Simulation summary

RPBE run on ilmenite-type MnNiO3 finished: maximum site-projected spin moment = 2.551 μ_B; vs experiment: ordered moment 2.2 μB (for Mn, neutron diffraction)
DFT-LDA run on Al2O3 (R3m), Ge_Al defect (5-fold site), 1 of 14 replaced finished: maximum site-projected spin moment = 0.541 μ_B
GGA-PBEsol run on Gd2O2Se (P-3m1) finished: maximum site-projected spin moment = 6.781 μ_B
GGA-PBEsol run on NaCrSe2 (R-3m), (11-20) surface, 7.4 Å film finished: maximum site-projected spin moment = 2.851 μ_B